First-principles data

freestanding 1T-SnS2 monolayer with one Sn adatom was studied in hybrid DFT (HSE06), where its stable charge state, max. equals 2 e and its smallest stable q (signed) equals 0.00 e. the reaction Si(OH)3-OHf(OH)3 + H2O assisted by H3PO4 (aqueous Si–O cleavage, Hf silicate cluster model) (plus 3 explicit H2O, etchant conc. 1 M, proceeding associatively) was studied in ωB97M-V/C-PCM//B3LYP-D4 (remark: this method missed its lab check; the metal has fewer neighbors than in many solids, so may react far more easily than its film; the metal may hold too few waters; forms with a further bridge, which can be much lower, were left out), where its free energy of activation ΔG_act (25 °C, max. rise from reactants or any prior minimum) equals 91.3 kJ mol⁻¹ and its log10 of the Eyring rate constant per bond (s⁻¹) at 25 °C and 1 M etchant equals -3.2. Within hybrid DFT (HSE06), substitutional zirconium on the yttrium site in cubic Y2O3 (ground-state configuration in each charge state) (remark: the supercell may bias an open shell's anisotropy; not checked against measurements) is found to have a slope of the defect formation energy versus biaxial strain in the (001) plane (tensile positive) for charge state 0 of 46 meV/%, a rate of change of the formation energy with uniaxial-stress tensile strain along [110], q = 0, lowest value over orientations of 8 meV/% and a highest slope of formation energy vs. tensile strain among defect orientations, uniaxial stress along [110], charge 0 of 30 meV/%. the ZrH⁺ + H + 2e⁻ channel in electron ionization of gaseous ZrH2 was studied in r2SCAN-D4//ωB97X-D3(BJ) (remark: not checked against measurements), where its thermodynamic threshold energy at 0 K equals 9.67 eV. Within DD-PBE0 on r2SCAN geometries, an added Li atom in a-La2O3 (q = +1, midgap Fermi level, mean over the most stable site in each supercell) (remark: not checked against measurements; a learned potential made the glass; the glass settled further in some cells) is found to have a solution energy relative to an isolated Li atom of -3.58 eV. Within optB88-vdW//rev-vdW-DF2, the surface reaction AlH2(CH3)_ads → AlH2_ads + CH3_ads on Al3Ta(110), Al termination (remark: the same calculation in rev-vdW-DF2 missed its lab check) is found to have an energy barrier for the surface reaction from the adsorbed initial state of 0.95 eV and a transition-state energy relative to the gas-phase reactant of -1.19 eV. Within r2SCAN+rVV10, aniline adsorbed on hydroxylated m-HfO2(-111) (2.3 terminal OH/nm², 2.3 bridging OH/nm²) (A = 1.31 nm² per cell) (remark: not checked against measurements) is found to have an adsorption energy of the intact molecule, negative when bound of -1.69 eV. Within hybrid DFT (HSE06), substitutional copper on the indium site in bixbyite In2O3 (In(S6) site, q = +2) is found to have a copper–oxygen distance for the 6 closest oxygen neighbors of 1.95 Å and a spring constant along the Cu–O axis for each of the 6 nearest O atoms of 5.2 eV/Å². Within HSE06-D3(BJ)//r2SCAN+rVV10 with a CCSD(T) cluster correction, the etch step (*O)2SiF2 + HBr(g) → (*O)SiBrF2 + *OH (HBr breaking the Si-O back bond) on hydroxylated α-quartz SiO2(0001) (9.7 geminal silanols/nm²) (simulation cell of 1.44 nm²) (remark: r2SCAN+rVV10 missed its lab check on barriers) is found to have an activation barrier relative to the adsorbed reactants of 1.95 eV, a transition-state energy minus the sum of the isolated reactant energies of 1.44 eV and a ΔE‡_rev of 0.64 eV. the gas-phase reaction CH2F2 → CHF + HF was studied in transition-state theory on ωB97M-V//PBE0-D3(BJ) with Lindemann falloff (remark: this method missed its lab check on main-group rates; the saddle lies below the separated products), where its log10 k (s⁻¹) at 300 °C in 100 Pa N2 equals -16.8. Within rev-vdW-DF2, Rh(CH2CHCH2)(CH2CCH2) on Si-terminated RhSi(011) in the MnP structure, indexed with b < a < c is found to have a shortest Rh-Si distance (adsorbate Rh, surface Si) of 2.38 Å, a shortest bond from adsorbate Rh to surface Rh of 2.73 Å, a shortest C-Si distance (adsorbate C, surface Si) of 1.92 Å, a shortest C-Rh distance (adsorbate C, surface Rh) of 2.12 Å, a max. Rh-C bond length (adsorbate) of 2.20 Å and a longest C-C bond length in the adsorbate of 1.52 Å. Within hybrid DFT (HSE06), a vacancy–chlorine defect pair (Vac_O–Cl_O) in monoclinic ZrO2 (charge -2, spin 1/2, on the O site with 4 Zr at a mean 2.21 Å and the O site with 3 Zr at a mean 2.09 Å, about C1 symmetry, nucleus: Zr with 6 O at 2.08 to 2.28 Å, 3.28 Å from the atom with the most spin) (remark: hardly checked against measurements for such a metal; much of the isotropic part may be the PAW potential's error; the isotropic part is numerically unsure by about 3 MHz; the orbital term is left out, and may be large; the isotropic part lacks core polarization) is found to have a ⁹¹Zr hyperfine interaction tensor eigenvalue closest to zero of -5.05 MHz, an intermediate-magnitude principal value of the ⁹¹Zr hyperfine tensor of 6.56 MHz and a largest-magnitude principal value of the ⁹¹Zr hyperfine tensor of -7.70 MHz. P at a Σ = 7 (321)[-111] symmetric tilt boundary in BCC Mo (most stable site, solute coverage of 1 atom per 0.93 nm²) was studied in DFT (r2SCAN), where its nearest Mo neighbor distance of the P solute equals 2.44 Å, its Bader charge of solute P equals -1.11 e and its Voronoi polyhedral volume of the P solute atom equals 14.3 Å³. Substitutional silicon on the hafnium site in monoclinic HfZrO4 in No. 7 (polar orthorhombic phase, Hf and Zr in alternate (001) planes, charge 0, atom: O with 1 Si at 1.62 Å, 1 Hf at 2.28 Å and 1 Zr at 2.30 Å, 1.6 Å from the defect) was studied in PBEsol ΔSCF on r2SCAN geometries (remark: such values missed their lab check), where its ΔE_B(O 1s) relative to the same site in the perfect lattice equals 1.10 eV and its O 1s XPS chemical shift vs. the mean of all oxygen sites in the defect-free crystal equals 0.88 eV. Substitutional gallium on the magnesium site in MgAl2O4 spinel in No. 227 was studied in DFT (r2SCAN), where its nearest-neighbor Ga-O distance (charge state +1) equals 1.86 Å and its Ga displacement from the ideal lattice site, charge state +1 equals 0.00 Å. Within ωB97M-V/SMD//B3LYP-D4, the first transition state in the aqueous cleavage of the Ge-F bond of [GeF5-F]²⁻ by water (3 further explicit waters, in pure water, dissociative path; at this point: Ge-F breaks) (remark: continuum solvation is poor at so high a charge) is found to have a Ge-F Wiberg bond order (bond to the leaving group) of 0.04, a central Ge atomic charge (IAO) of 1.95 e and a partial charge on the leaving fluorine from intrinsic atomic orbital analysis of -0.69 e. Within HSE06 on r2SCAN geometries, an O atom (neighbours Ga at 1.83 Å (which has 4 O), Ga at 1.87 Å (4 O), Ga at 2.02 Å (6 O); 3.39 Å from the defect) at an O vacancy (charge +2; the missing O was bonded to 1 In and 2 Ga; nearest metals Ga at 2.6 Å, In at 2.7 Å, Ga at 3.1 Å, Ga at 3.3 Å and Zn at 3.4 Å) in amorphous 1:4:1 indium-gallium-zinc oxide (remark: such values missed their lab check; a learned potential made the glass; includes a lasting rearrangement of the glass; the sign means little, as η is near 1) is found to have a nuclear quadrupole coupling constant C_Q of ¹⁷O of -3.63 MHz and a η_Q of 0.91. gaseous Ni(OAc)2 (name: bis(acetato)nickel) was studied in B2GP-PLYP-D3(BJ)//ωB97X-D3(BJ) (remark: the singlet is spin-contaminated, so the true gap may differ much; a ground state's spin is unsure), where its singlet energy relative to the triplet (without ZPE) equals 0.22 eV. Within rev-vdW-DF2, the elementary step CCC* → C2* + C* on the Ni termination of δ-Ni2Si(100) in the b < a < c cell setting (remark: this method missed its lab check; the surface itself rearranges) is found to have an energy barrier for the surface reaction from the adsorbed initial state of 1.42 eV. Within r2SCAN+rVV10, wurtzite AlN with Zn on 8.33% of the cation sites and Ta on 4.17% of the cation sites (stress-free, one quasi-random Al42Zn4Ta2N48 cell, single domain) is found to have a clamped-ion piezoelectric constant e33 of -0.52 C m⁻², an ion-relaxation contribution to e33 of 2.10 C m⁻² and an elastic constant C33 without internal-strain relaxation of 459 GPa. Within PBEsol ΔSCF on HSE06 geometries, a Si atom (bonded to 3 Si at 2.37 to 2.38 Å; 0.0 Å from the defect's centre; 0.3 Å into the Si from the interface) at a Si dangling bond (backed by three Si, a centre of the Pb family) (charge -1; 0.3 Å into the Si from the interface) in a stack of SiO2 on Si(111) (remark: atoms' shifts narrowly missed their lab check; one small model of the interface; the frozen core made Si's shifts 12% too large in test molecules) is found to have a Si 2p binding energy minus its mean over interior atoms of the silicon without the defect of -1.28 eV, an initial-state part of ΔE_B(Si 2p) w.r.t. the mean E_B of interior sites in the Si with the defect absent of -1.30 eV and a Si 2p XPS shift, screening part (ref. average peak position inside defect-free silicon) of 0.02 eV. Within r2SCAN+rVV10, 12.5% Ce-substituted polar orthorhombic HfO2 (space group Pca21), clustered dopant configuration (unstressed, Hf28Ce4O64 simulation cell, polarization switching of 32 f.u. along the lowest unconstrained path identified) (remark: not checked against measurements; its saddle is one of uniform reversal) is found to have a polarization reversal barrier of 55.6 meV per formula unit. An In atom (bonded to 5 O and 1 H; to 5 O without the defect; 2.17 Å from the defect) at an O vacancy holding two H (charge 0; as two H on metals; the missing O was bonded to 1 In, 1 Ga and 1 Zn; nearest metals Ga at 1.9 Å, Zn at 2.3 Å, In at 2.5 Å, Ga at 2.8 Å and Ga at 3.1 Å) in InGaZnO4 with an amorphous structure was studied in DFT (r2SCAN) (remark: such values missed their lab check, which had only other elements; a learned potential made the glass; includes a lasting rearrangement of the glass), where its C_Q (e²qQ/h) of ¹¹⁵In equals 202 MHz and its η_Q equals 0.30. Within rev-vdW-DF2, adsorbed NO on Pt(111) is found to have a shortest N-Pt distance (adsorbate N, surface Pt) of 2.07 Å and a N–O bond length in the adsorbate of 1.21 Å. Within rev-vdW-DF2, the reaction Ir(EtCp)(cod)* → Ir(cyclo[C(CHCH3)CHCHCHCH])(cod)* + H* on Ir(111) precovered with 5.0 O per nm² (1.61 nm² cell, cod: 1,5-cyclooctadiene) (remark: this method missed its lab check on clean surfaces' barriers; any barrier to entering the layer is left out) is found to have a transition-state energy relative to the gas-phase reactant of -0.57 eV. Within r2SCAN+rVV10 on rescaled rev-vdW-DF2 geometries, an interstitial Cl atom beneath the tetragonal MoSi2(112) surface with Si termination (Cl areal density 1.2 nm⁻², energetically preferred site in the top 2.15 Å of the solid) (remark: the same calculation in rev-vdW-DF2 missed its lab check on pure metals; a host atom moved far off its site; metastable, as a structure with a displaced host atom lies over 1 eV lower) is found to have a solution energy E_sol of Cl relative to HCl(g) − ½ H2(g) (E_sol < 0 exothermic) of 7.30 eV and a relative energy (on-surface chlorine taken as zero) of 8.90 eV. Within transition-state theory on r2SCAN+rVV10, tris(dimethylamino)silane adsorbed on a full inhibitor layer of aniline (bound by aniline → C6H6N* + ½ H2; 1.9 per nm²) on bare Ru(0001) surface (A = 1.57 nm² per cell) (remark: not checked against measurements; with estimated vibrations) is found to have an Arrhenius activation energy of molecular desorption at 250 °C of 0.87 eV, a log10 of the desorption prefactor of the molecularly adsorbed species in s⁻¹ at 250 °C of 18.3, a log10 of the rate coefficient for molecular desorption in s⁻¹ at 150 °C of 8.0, a log10 of the rate coefficient for molecular desorption in s⁻¹ at 250 °C of 10.0 and a log10 of the rate coefficient for molecular desorption in s⁻¹ at 350 °C of 11.3. Within RPBE on rescaled r2SCAN geometries, the V_Si–S complex in orthorhombic NiSi in No. 62 (S coordination: 6 Ni + 2 Si, vacancy E_f included, S ref.: H2S with H2 evolved, Si ref.: pure element) (remark: not checked against measurements) is found to have a solution energy without ZPE correction of 1.56 eV and an energy of solution corrected for zero-point vibrations using r2SCAN frequencies of 1.48 eV. Within DFT (r2SCAN), a freestanding NW (wire axis ∥ [110], D = 0.47 nm) of cubic Al3Sc in No. 221 (6 atoms per unit cell, composition Al4Sc2) (remark: this method missed its lab check on elements' work functions) is found to have a work function of 3.69 eV. Within PBEsol (partly with r2SCAN force constants) + T-matrix and Boltzmann transport, interstitial Ag in diamond cubic Si in Fd-3m (charge +1, no free-carrier scattering) (remark: the same calculation in r2SCAN missed its lab check on dopants that give free carriers) is found to have a defect concentration for a 10% reduction in lattice thermal conductivity at 300 K of 2.1e+18 cm⁻³ and a defect concentration for a 50% reduction in lattice thermal conductivity at 300 K of 5.7e+19 cm⁻³. Within r2SCAN+rVV10, h-BN-like AlN with 8.33% Gd substitution on the cation sublattice, layers constrained to be planar (Al44Gd4N48 SQS supercell, one configuration, coherent with wurtzite (0001) at -1% biaxial strain) (remark: not checked against measurements) is found to have an a of 3.137 Å and a lattice constant c of 4.633 Å. Within PBEsol ΔSCF on r2SCAN+rVV10 geometries, a C atom (bonded to 3 H and C) of intact adsorbed EtOH on clean (100) surface of germanium with p(2×2) ordering of buckled dimers (coverage = 0.78/nm2) (remark: not checked against measurements) is found to have a core-level C 1s binding-energy shift (relative to C bonded to 3 H and C in gaseous EtOH) of -0.35 eV.